Simulation summary

At the r2SCAN level, ZnIn5 in P-6m2 shows an absorption of a small sphere in water (400 to 700 nm) of 2.6 μm²/μm³ and an absorption of a small sphere in water (700 to 1350 nm) of 0.74 μm²/μm³.